Calculated properties

At the r²SCAN level, monoclinic (P21/c) Hf0.5Zr0.5O2 with Ce on 6.25% of the cation sites (clamped to the polar phase's (111) plane at +1% biaxial strain, in its own lowest orientation, one quasi-random Hf15Zr15Ce2O64 cell) (remark: not checked against measurements) shows an energy difference from the polar Pca2_1 film, E − E_film(Pca2_1) of 28.7 meV per formula unit.
According to r²SCAN, Hf0.5Zr0.5O2 in the monoclinic P21/c phase (clamped to the polar phase's (111) plane at +1% biaxial strain, in its own lowest orientation, one quasi-random Hf16Zr16O64 cell) (remark: not checked against measurements) has an energy difference from the polar Pca2_1 film, E − E_film(Pca2_1) of 20.4 meV per formula unit.
According to HSE06 on r2SCAN+rVV10 geometries, Ti-substituted Hf0.5Zr0.5O2 (monoclinic, P21/c) with a Ti cation fraction of 6.25% (clamped to the polar phase's (111) plane at +3% biaxial strain, in its own lowest orientation, one quasi-random Hf15Zr15Ti2O64 cell) (remark: not checked against measurements) has an energy difference from the polar Pca2_1 film, E − E_film(Pca2_1) of -34.8 meV per formula unit.
At the GGA-PBEsol level, Si-substituted HfO2 (monoclinic, P21/c) with a Si cation fraction of 6.25% (clamped to the polar phase's (001) plane at -3% biaxial strain, in its own lowest orientation, one quasi-random Hf30Si2O64 cell) (remark: not checked against measurements) shows an energy difference from the polar Pca2_1 film, E − E_film(Pca2_1) of -55.3 meV per formula unit.
At the r2SCAN+rVV10 level, Al-doped polar orthorhombic Hf0.5Zr0.5O2 (Pca2₁) with Al on 6.25% of cation sites and charge-compensating vacancies on 1.56% of O sites (clamped to the polar phase's (001) plane at -1% biaxial strain, in its own lowest orientation, one quasi-random Hf15Zr15Al2O63 cell) (remark: not checked against measurements) shows an energy difference from the polar Pca2_1 film, E − E_film(Pca2_1) of 0.0 meV per formula unit.
According to GGA-PBEsol, the orthorhombic antipolar polymorph of ZrO2 with Pbca symmetry (clamped to the polar phase's (001) plane at +2% biaxial strain, in its own lowest orientation) (remark: not checked against measurements) has an energy difference from the polar Pca2_1 film, E − E_film(Pca2_1) of -17.0 meV per formula unit.
According to GGA-PBEsol, Sc-doped polar orthorhombic ZrO2 (Pca2₁) with Sc on 6.25% of cation sites and charge-compensating vacancies on 1.56% of O sites (clamped to the polar phase's (111) plane at -3% biaxial strain, in its own lowest orientation, one quasi-random Zr30Sc2O63 cell) (remark: not checked against measurements) has an energy difference from the polar Pca2_1 film, E − E_film(Pca2_1) of -1.4 meV per formula unit.
At the GGA-PBEsol level, monoclinic (P21/c) Hf0.5Zr0.5O2 with Sc on 6.25% of the cation sites and compensating vacancies on 1.56% of the O sites (clamped to the polar phase's (111) plane at 0% biaxial strain, in its own lowest orientation, one quasi-random Hf15Zr15Sc2O63 cell) (remark: not checked against measurements; the monoclinic phase is strongly distorted) shows an energy difference from the polar Pca2_1 film, E − E_film(Pca2_1) of 34.3 meV per formula unit.
According to DFT-LDA, La-doped tetragonal (P42/nmc) Hf0.5Zr0.5O2 with La on 6.25% of cation sites and compensating vacancies on 1.56% of O sites (clamped to the polar phase's (111) plane at +3% biaxial strain, in its own lowest orientation, one quasi-random Hf15Zr15La2O63 cell) (remark: the same calculation in r2SCAN+rVV10 missed its lab check; the tetragonal cell is distorted, and is tetragonal only on average) has an energy difference from the polar Pca2_1 film, E − E_film(Pca2_1) of -4.7 meV per formula unit.
According to r2SCAN+rVV10, antipolar orthorhombic (Pbca) Hf0.5Zr0.5O2 with Ga on 6.25% of the cation sites and compensating vacancies on 1.56% of the O sites (clamped to the polar phase's (111) plane at -1% biaxial strain, in its own lowest orientation, one quasi-random Hf15Zr15Ga2O63 cell) (remark: not checked against measurements) has an energy difference from the polar Pca2_1 film, E − E_film(Pca2_1) of -5.7 meV per formula unit.
According to DFT-LDA, HfO2 in the monoclinic P21/c phase (clamped to the polar phase's (111) plane at 0% biaxial strain, in its own lowest orientation) (remark: not checked against measurements; the monoclinic phase is strongly distorted) has an energy difference from the polar Pca2_1 film, E − E_film(Pca2_1) of 58.4 meV per formula unit.
According to HSE06 on r2SCAN+rVV10 geometries, antipolar Pbca-HfO2 with 3.12% of the host cations replaced by magnesium and 1.56% of the oxygen sites left vacant to compensate (clamped to the polar phase's (111) plane at 0% biaxial strain, in its own lowest orientation, one quasi-random Hf31MgO63 cell) (remark: not checked against measurements) has an energy difference from the polar Pca2_1 film, E − E_film(Pca2_1) of -10.5 meV per formula unit.
At the r2SCAN+rVV10 level, Ba-substituted m-phase ZrO2 (P21/c) with a Ba cation fraction of 3.12% and a compensating O-vacancy fraction of 1.56% (clamped to the polar phase's (001) plane at -3% biaxial strain, in its own lowest orientation, one quasi-random Zr31BaO63 cell) (remark: not checked against measurements) shows an energy difference from the polar Pca2_1 film, E − E_film(Pca2_1) of -13.0 meV per formula unit.
According to HSE06 on r2SCAN+rVV10 geometries, antipolar orthorhombic (Pbca) Hf0.5Zr0.5O2 with Y on 6.25% of the cation sites and compensating vacancies on 1.56% of the O sites (clamped to the polar phase's (111) plane at +1% biaxial strain, in its own lowest orientation, one quasi-random Hf15Zr15Y2O63 cell) (remark: not checked against measurements) has an energy difference from the polar Pca2_1 film, E − E_film(Pca2_1) of -5.1 meV per formula unit.
At the r²SCAN level, the antipolar Pbca phase of ZrO2 with 6.25% Ti substitution on the cation sublattice (clamped to the polar phase's (111) plane at +2% biaxial strain, in its own lowest orientation, one quasi-random Zr30Ti2O64 cell) (remark: not checked against measurements) shows an energy difference from the polar Pca2_1 film, E − E_film(Pca2_1) of 21.6 meV per formula unit.
At the HSE06 on r2SCAN+rVV10 geometries level, Ba-doped polar orthorhombic HfO2 (Pca2₁) with Ba on 3.12% of cation sites and charge-compensating vacancies on 1.56% of O sites (clamped to the polar phase's (111) plane at +2% biaxial strain, in its own lowest orientation, one quasi-random Hf31BaO63 cell) (remark: not checked against measurements) shows an energy difference from the polar Pca2_1 film, E − E_film(Pca2_1) of 0.0 meV per formula unit.
At the DFT-LDA level, Gd-substituted m-phase ZrO2 (P21/c) with a Gd cation fraction of 6.25% and a compensating O-vacancy fraction of 1.56% (clamped to the polar phase's (001) plane at 0% biaxial strain, in its own lowest orientation, one quasi-random Zr30Gd2O63 cell) (remark: not checked against measurements) shows an energy difference from the polar Pca2_1 film, E − E_film(Pca2_1) of -19.8 meV per formula unit.
According to DFT-LDA, Ge-substituted ZrO2 with the tetragonal P42/nmc structure and an Ge cation fraction of 6.25% (clamped to the polar phase's (111) plane at -1% biaxial strain, in its own lowest orientation, one quasi-random Zr30Ge2O64 cell) (remark: the same calculation in r2SCAN+rVV10 missed its lab check) has an energy difference from the polar Pca2_1 film, E − E_film(Pca2_1) of -37.7 meV per formula unit.
At the r2SCAN+rVV10 level, the antipolar Pbca phase of HfO2 with 6.25% Ce substitution on the cation sublattice (clamped to the polar phase's (111) plane at +3% biaxial strain, in its own lowest orientation, one quasi-random Hf30Ce2O64 cell) (remark: not checked against measurements) shows an energy difference from the polar Pca2_1 film, E − E_film(Pca2_1) of -3.9 meV per formula unit.
According to HSE06 on r2SCAN+rVV10 geometries, ZrO2 in the antipolar Pbca structure, dual-substituted on the cation sublattice with 6.25% Y and 6.25% Ta (clamped to the polar phase's (001) plane at +2% biaxial strain, in its own lowest orientation, one quasi-random Zr28Y2Ta2O64 cell) (remark: not checked against measurements) has an energy difference from the polar Pca2_1 film, E − E_film(Pca2_1) of -6.8 meV per formula unit.
According to GGA-PBEsol, the antipolar Pbca phase of ZrO2 with 6.25% Ce substitution on the cation sublattice (clamped to the polar phase's (111) plane at +2% biaxial strain, in its own lowest orientation, one quasi-random Zr30Ce2O64 cell) (remark: not checked against measurements) has an energy difference from the polar Pca2_1 film, E − E_film(Pca2_1) of -1.5 meV per formula unit.
According to r²SCAN, Ca-doped polar orthorhombic Hf0.5Zr0.5O2 (Pca2₁) with Ca on 3.12% of cation sites and charge-compensating vacancies on 1.56% of O sites (clamped to the polar phase's (001) plane at -3% biaxial strain, in its own lowest orientation, one quasi-random Zr16Hf15CaO63 cell) (remark: not checked against measurements) has an energy difference from the polar Pca2_1 film, E − E_film(Pca2_1) of -60.2 meV per formula unit.
According to DFT-LDA, Mg-doped polar orthorhombic Hf0.5Zr0.5O2 (Pca2₁) with Mg on 3.12% of cation sites and charge-compensating vacancies on 1.56% of O sites (clamped to the polar phase's (001) plane at -2% biaxial strain, in its own lowest orientation, one quasi-random Zr16Hf15MgO63 cell) (remark: not checked against measurements) has an energy difference from the polar Pca2_1 film, E − E_film(Pca2_1) of -25.5 meV per formula unit.
At the HSE06 on r2SCAN+rVV10 geometries level, tetragonal (P42/nmc) ZrO2 with Ca on 3.12% of the cation sites and compensating vacancies on 1.56% of the O sites (clamped to the polar phase's (111) plane at +1% biaxial strain, in its own lowest orientation, one quasi-random Zr31CaO63 cell) (remark: the same calculation in r2SCAN+rVV10 missed its lab check) shows an energy difference from the polar Pca2_1 film, E − E_film(Pca2_1) of 20.8 meV per formula unit.